Calculated properties

At the ωB97M-V/SMD//B3LYP-D4 with 12 explicit outer waters and a learned potential's vibrations level, the aqueous conversion of [Cu(C5H10NO2S)(H2O)2] (tetrahedral, singlet, ligand bound by 1 amine N and 1 thioether S) to [Cu(C5H10NO2S)(H2O)] (seesaw, singlet, ligand bound by 1 amine N, 1 carboxyl O and 1 thioether S) (balanced by liquid water; ligand, in any protonation state: L-methioninate) (remark: not checked against measurements; unsure by about 10 kJ/mol) shows a standard ΔG at 25 °C of 5.0 kJ mol⁻¹.

According to LC-ωPBE-D3(BJ)/SMD//B3LYP-D4 with no outer waters, the aqueous conversion of [MoO2(C6H4O2)(C6H5O2)(H2O)]⁻ (distorted octahedral, singlet, ligand bound by 3 phenolic O, protonated at phenolic O) to [MoO2(C6H4O2)(C6H5O2)]⁻ (trigonal bipyramidal, singlet, ligand bound by 3 phenolic O, protonated at phenolic O) (balanced by liquid water; ligand, in any protonation state: catecholate) (remark: not checked against measurements) has a standard ΔG at 25 °C of -6.8 kJ mol⁻¹.

According to ωB97M-V/SMD//B3LYP-D4 with no outer waters, the aqueous conversion of [MoO(C6H4O2)(C6H5O2)2] (distorted octahedral, singlet, ligand bound by 4 phenolic O and 1 phenolic OH, protonated at coordinated phenolic O and phenolic O) to [MoO2(C6H5O2)2(C6H6O2)] (octahedral, singlet, ligand bound by 2 phenolic O and 2 phenolic OH, protonated at coordinated phenolic O ×2 and phenolic O ×2) (balanced by liquid water; ligand, in any protonation state: catecholate) (remark: not checked against measurements) has a standard ΔG at 25 °C of 8.7 kJ mol⁻¹.

At the LC-ωPBE-D3(BJ)/SMD//B3LYP-D4 with no outer waters level, the aqueous conversion of [Ba(HO2)(H2O)8]⁺ (capped square antiprismatic, singlet, ligand bound by 1 OH, protonated at coordinated O) to [Ba(H2O2)(OH)(H2O)7]⁺ (capped square antiprismatic, singlet, ligand bound by 1 OH, protonated at O and coordinated O) (balanced by liquid water; ligand, in any protonation state: peroxide) (remark: not checked against measurements) shows a standard ΔG at 25 °C of 0.0 kJ mol⁻¹.

At the LC-ωPBE-D3(BJ)/SMD//B3LYP-D4 with no outer waters level, the aqueous conversion of [Ti(C6H4O2)(OH)(H2O)4]⁺ (pentagonal bipyramidal, singlet, ligand bound by 2 phenolic O) to [Ti(C6H4O2)(OH)(H2O)3]⁺ (octahedral, singlet, ligand bound by 2 phenolic O) (balanced by liquid water; ligand, in any protonation state: catecholate) (remark: not checked against measurements) shows a standard ΔG at 25 °C of -17.1 kJ mol⁻¹.

According to PBE0-D3(BJ)/SMD//B3LYP-D4 with no outer waters, the aqueous conversion of [Fe(C2H7NO)(OH)(H2O)2]⁺ (distorted trigonal bipyramidal, quintet, ligand bound by 1 alcohol OH and 1 amine N, protonated at coordinated alcohol O) to [Fe(C2H7NO)(OH)(H2O)4]⁺ (octahedral, quintet, ligand bound by 1 amine N, protonated at alcohol O) (balanced by liquid water; ligand, in any protonation state: ethanolamine) (remark: not checked against measurements) has a standard ΔG at 25 °C of 7.4 kJ mol⁻¹.

According to r2SCAN-D4/SMD//B3LYP-D4 with no outer waters, the aqueous conversion of [Cu(C2H6O2)(H2O)2]⁺ (distorted T-shaped, singlet, ligand bound by 1 alcohol OH, protonated at alcohol O and coordinated alcohol O) to [Cu(C2H6O2)(H2O)]⁺ (T-shaped, singlet, ligand bound by 2 alcohol OH, protonated at coordinated alcohol O ×2) (balanced by liquid water; ligand, in any protonation state: ethylene glycol) (remark: not checked against measurements) has a standard ΔG at 25 °C of -1.6 kJ mol⁻¹.

According to PBE0-D3(BJ)/SMD//B3LYP-D4 with no outer waters, the aqueous conversion of [Pb(H3SiO4)2(H2O)2] (distorted seesaw, singlet, ligand bound by 2 O, protonated at O ×6) to [Pb(H3SiO4)2(H2O)] (trigonal pyramidal, singlet, ligand bound by 2 O, protonated at O ×6) (balanced by liquid water; ligand, in any protonation state: silicate) (remark: not checked against measurements) has a standard ΔG at 25 °C of -11.9 kJ mol⁻¹.

According to PBE0-D3(BJ)/SMD//B3LYP-D4 with no outer waters, the aqueous conversion of [WO2(C6H4NO2)(OH)2]⁻ (distorted octahedral, singlet, ligand bound by 1 carboxyl O and 1 ring N) to [WO3(C6H4NO2)]⁻ (trigonal bipyramidal, singlet, ligand bound by 1 carboxyl O and 1 ring N) (balanced by liquid water; ligand, in any protonation state: picolinate) (remark: not checked against measurements) has a standard ΔG at 25 °C of 5.8 kJ mol⁻¹.

At the ωB97M-V/SMD//B3LYP-D4 with 12 explicit outer waters and a learned potential's vibrations level, the aqueous conversion of [In(C3H7NO2)(OH)(H2O)4]²⁺ (octahedral, singlet, ligand bound by 1 carboxyl O, protonated at amine N) to [In(C3H7NO2)(OH)(H2O)5]²⁺ (pentagonal bipyramidal, singlet, ligand bound by 1 carboxyl O, protonated at amine N) (balanced by liquid water; ligand, in any protonation state: L-alaninate) (remark: not checked against measurements; unsure by about 10 kJ/mol; a structure keeps a stray imaginary mode) shows a standard ΔG at 25 °C of 21.0 kJ mol⁻¹.

At the r2SCAN-D4/SMD//B3LYP-D4 with no outer waters level, the aqueous conversion of [Sc(NO3)(OH)(H2O)4]⁺ (distorted pentagonal bipyramidal, singlet, ligand bound by 2 O) to [Sc(NO3)(OH)(H2O)5]⁺ (dodecahedral, singlet, ligand bound by 2 O) (balanced by liquid water; ligand, in any protonation state: nitrate) (remark: not checked against measurements) shows a standard ΔG at 25 °C of 14.9 kJ mol⁻¹.

At the PBE0-D3(BJ)/SMD//B3LYP-D4 with no outer waters level, the aqueous conversion of [Fe(C6H4O2)(OH)(H2O)2]⁻ (distorted trigonal bipyramidal, quintet, ligand bound by 2 phenolic O) to [Fe(C6H4O2)(OH)]⁻ (trigonal planar, quintet, ligand bound by 2 phenolic O) (balanced by liquid water; ligand, in any protonation state: catecholate) (remark: not checked against measurements) shows a standard ΔG at 25 °C of -0.2 kJ mol⁻¹.

According to r2SCAN-D4/SMD//B3LYP-D4 with no outer waters, the aqueous conversion of [Hg(C3H4N2)2(H2O)2]²⁺ (distorted seesaw, singlet, ligand bound by 2 ring N, protonated at ring N ×2) to [Hg(C3H4N2)2]²⁺ (linear, singlet, ligand bound by 2 ring N, protonated at ring N ×2) (balanced by liquid water; ligand, in any protonation state: pyrazole) (remark: not checked against measurements) has a standard ΔG at 25 °C of 14.1 kJ mol⁻¹.

At the LC-ωPBE-D3(BJ)/SMD//B3LYP-D4 with no outer waters level, the aqueous conversion of [Ge(H2PO4)(H2O)3]⁺ (seesaw, singlet, ligand bound by 1 phosphoryl O, protonated at phosphoryl O ×2) to [Ge(H2PO4)(H2O)2]⁺ (trigonal pyramidal, singlet, ligand bound by 1 phosphoryl O, protonated at phosphoryl O ×2) (balanced by liquid water; ligand, in any protonation state: phosphate) (remark: not checked against measurements) shows a standard ΔG at 25 °C of 7.7 kJ mol⁻¹.

According to ωB97M-V/SMD//B3LYP-D4 with 12 explicit outer waters and a learned potential's vibrations, the aqueous conversion of [Sc(C6H4O2)2(H2O)2]⁻ (octahedral, singlet, ligand bound by 4 phenolic O) to [Sc(C6H4O2)2(H2O)3]⁻ (pentagonal bipyramidal, singlet, ligand bound by 4 phenolic O) (balanced by liquid water; ligand, in any protonation state: catecholate) (remark: not checked against measurements; unsure by about 10 kJ/mol) has a standard ΔG at 25 °C of 13.0 kJ mol⁻¹.

At the r2SCAN-D4/SMD//B3LYP-D4 with no outer waters level, the aqueous conversion of [WO2(C3H3O4)2(OH)]⁻ (distorted octahedral, singlet, ligand bound by 3 carboxyl O, protonated at carboxyl O ×2) to [WO(C3H2O4)(C3H3O4)(OH)2]⁻ (octahedral, singlet, ligand bound by 3 carboxyl O, protonated at carboxyl O) (balanced by liquid water; ligand, in any protonation state: malonate) (remark: not checked against measurements) shows a standard ΔG at 25 °C of -8.3 kJ mol⁻¹.

At the r2SCAN-D4/SMD//B3LYP-D4 with no outer waters level, the aqueous conversion of [Co(C3H3O4)(H2O)5]²⁺ (octahedral, singlet, ligand bound by 1 carboxyl O, protonated at carboxyl O) to [Co(C3H3O4)(H2O)4]²⁺ (octahedral, singlet, ligand bound by 2 carboxyl O, protonated at carboxyl O) (balanced by liquid water; ligand, in any protonation state: malonate) (remark: not checked against measurements) shows a standard ΔG at 25 °C of 2.6 kJ mol⁻¹.

According to ωB97M-V/SMD//B3LYP-D4 with no outer waters, the aqueous conversion of [Mn(C3H4N2)2(H2O)4]²⁺ (octahedral, sextet, ligand bound by 2 ring N, protonated at ring N ×2) to [Mn(C3H4N2)2(H2O)3]²⁺ (trigonal bipyramidal, sextet, ligand bound by 2 ring N, protonated at ring N ×2) (balanced by liquid water; ligand, in any protonation state: imidazole) (remark: not checked against measurements) has a standard ΔG at 25 °C of 7.7 kJ mol⁻¹.

At the ωB97M-V/SMD//B3LYP-D4 with no outer waters level, the aqueous conversion of [Pb(C2H4NO2)2] (distorted seesaw, singlet, ligand bound by 2 amine N and 2 carboxyl O) to [Pb(C2H4NO2)2(H2O)] (square pyramidal, singlet, ligand bound by 2 amine N and 2 carboxyl O) (balanced by liquid water; ligand, in any protonation state: glycinate) (remark: not checked against measurements) shows a standard ΔG at 25 °C of 15.8 kJ mol⁻¹.

At the r2SCAN-D4/SMD//B3LYP-D4 with no outer waters level, the aqueous conversion of [Zr(C5H8NO4)(OH)3(H2O)] (distorted octahedral, singlet, ligand bound by 2 carboxyl O, protonated at amine N) to [Zr(C5H7NO4)(OH)2(H2O)] (octahedral, singlet, ligand bound by 1 amine N and 2 carboxyl O) (balanced by liquid water; ligand, in any protonation state: L-glutamate) (remark: not checked against measurements) shows a standard ΔG at 25 °C of 8.0 kJ mol⁻¹.

According to PBE0-D3(BJ)/SMD//B3LYP-D4 with no outer waters, the aqueous conversion of [Ta(C2H4O2)(OH)4]⁻ (distorted octahedral, singlet, ligand bound by 2 alcohol O) to [TaO(C2H5O2)(OH)3(H2O)]⁻ (octahedral, singlet, ligand bound by 1 alcohol O, protonated at alcohol O) (balanced by liquid water; ligand, in any protonation state: ethylene glycol) (remark: not checked against measurements) has a standard ΔG at 25 °C of 21.6 kJ mol⁻¹.

According to PBE0-D3(BJ)/SMD//B3LYP-D4 with no outer waters, the aqueous conversion of [Fe(C2H4NO2)(OH)(H2O)3] (octahedral, quintet, ligand bound by 1 amine N and 1 carboxyl O) to [Fe(C2H4NO2)(OH)(H2O)2] (trigonal bipyramidal, quintet, ligand bound by 1 amine N and 1 carboxyl O) (balanced by liquid water; ligand, in any protonation state: glycinate) (remark: not checked against measurements) has a standard ΔG at 25 °C of -7.3 kJ mol⁻¹.

At the r2SCAN-D4/SMD//B3LYP-D4 with no outer waters level, the aqueous conversion of [Pt(C5H7O2)(OH)3(H2O)2] (octahedral, singlet, ligand bound by 1 C) to [Pt(C5H7O2)(OH)3(H2O)] (octahedral, singlet, ligand bound by 2 carbonyl O) (balanced by liquid water; ligand, in any protonation state: acetylacetonate) (remark: not checked against measurements) shows a standard ΔG at 25 °C of -36.2 kJ mol⁻¹.

According to LC-ωPBE-D3(BJ)/SMD//B3LYP-D4 with no outer waters, the aqueous conversion of [Sr(C6H5O2)(H2O)7]⁺ (square antiprismatic, singlet, ligand bound by 1 phenolic O, protonated at phenolic O) to [Sr(C6H5O2)(H2O)6]⁺ (dodecahedral, singlet, ligand bound by 1 phenolic O and 1 phenolic OH, protonated at coordinated phenolic O) (balanced by liquid water; ligand, in any protonation state: catecholate) (remark: not checked against measurements) has a standard ΔG at 25 °C of -8.0 kJ mol⁻¹.

According to ωB97M-V/SMD//B3LYP-D4 with no outer waters, the aqueous conversion of [Sr(C2H7O7P2)(H2O)7]⁺ (capped square antiprismatic, singlet, ligand bound by 2 phosphoryl O, protonated at alcohol O and phosphoryl O ×3) to [Sr(C2H7O7P2)(H2O)4]⁺ (pentagonal bipyramidal, singlet, ligand bound by 1 alcohol OH and 2 phosphoryl O, protonated at coordinated alcohol O and phosphoryl O ×3) (balanced by liquid water; ligand, in any protonation state: 1-hydroxyethane-1,1-diphosphonate) (remark: not checked against measurements) has a standard ΔG at 25 °C of -14.3 kJ mol⁻¹.

At the LC-ωPBE-D3(BJ)/SMD//B3LYP-D4 with no outer waters level, the aqueous conversion of [Ru(C4H3O6)(OH)(H2O)2] (octahedral, triplet, ligand bound by 1 alcohol O and 2 carboxyl O, protonated at alcohol O) to [Ru(C4H4O6)(OH)2(H2O)] (trigonal bipyramidal, singlet, ligand bound by 1 alcohol O and 1 carboxyl O, protonated at alcohol O and carboxyl O) (balanced by liquid water; ligand, in any protonation state: L-tartrate) (remark: not checked against measurements) shows a standard ΔG at 25 °C of 19.7 kJ mol⁻¹.

According to r2SCAN-D4/SMD//B3LYP-D4 with no outer waters, the aqueous conversion of [Bi(C6H4O2)(OH)(H2O)2] (roughly square pyramidal, singlet, ligand bound by 2 phenolic O) to [Bi(C6H4O2)(OH)] (trigonal pyramidal, singlet, ligand bound by 2 phenolic O) (balanced by liquid water; ligand, in any protonation state: catecholate) (remark: not checked against measurements) has a standard ΔG at 25 °C of 0.3 kJ mol⁻¹.

According to PBE0-D3(BJ)/SMD//B3LYP-D4 with no outer waters, the aqueous conversion of [Ce(H3SiO4)2(H2O)6]²⁺ (dodecahedral, singlet, ligand bound by 2 O, protonated at O ×6) to [Ce(H3SiO4)2(H2O)5]²⁺ (dodecahedral, singlet, ligand bound by 2 O and 1 OH, protonated at O ×5 and coordinated O) (balanced by liquid water; ligand, in any protonation state: silicate) (remark: not checked against measurements) has a standard ΔG at 25 °C of 9.7 kJ mol⁻¹.

According to LC-ωPBE-D3(BJ)/SMD//B3LYP-D4 with no outer waters, the aqueous conversion of [Hg(NH2OH)(OH)(H2O)2]⁺ (distorted seesaw, singlet, ligand bound by 1 amine N, protonated at O on N) to [Hg(NH2OH)(OH)(H2O)]⁺ (T-shaped, singlet, ligand bound by 1 amine N, protonated at O on N) (balanced by liquid water; ligand, in any protonation state: hydroxylamine) (remark: not checked against measurements) has a standard ΔG at 25 °C of -3.2 kJ mol⁻¹.

At the PBE0-D3(BJ)/SMD//B3LYP-D4 with no outer waters level, the aqueous conversion of [Mn(CH2N5)2(H2O)4] (octahedral, sextet, ligand bound by 2 ring N) to [Mn(CH2N5)2(H2O)3] (trigonal bipyramidal, sextet, ligand bound by 2 ring N) (balanced by liquid water; ligand, in any protonation state: 5-aminotetrazolate) (remark: not checked against measurements) shows a standard ΔG at 25 °C of 13.1 kJ mol⁻¹.

At the ωB97M-V/SMD//B3LYP-D4 with no outer waters level, the aqueous conversion of [Bi(NO3)(OH)(H2O)5]⁺ (distorted pentagonal bipyramidal, singlet, ligand bound by 1 O) to [Bi(NO3)(OH)(H2O)4]⁺ (pentagonal pyramidal, singlet, ligand bound by 1 O) (balanced by liquid water; ligand, in any protonation state: nitrate) (remark: not checked against measurements) shows a standard ΔG at 25 °C of -14.1 kJ mol⁻¹.

According to LC-ωPBE-D3(BJ)/SMD//B3LYP-D4 with no outer waters, the aqueous conversion of [La(C2H4NO2)(OH)(H2O)7]⁺ (tricapped trigonal prismatic, singlet, ligand bound by 1 carboxyl O) to [La(C2H4NO2)(OH)(H2O)6]⁺ (dodecahedral, singlet, ligand bound by 1 carboxyl O) (balanced by liquid water; ligand, in any protonation state: glycinate) (remark: not checked against measurements) has a standard ΔG at 25 °C of -6.5 kJ mol⁻¹.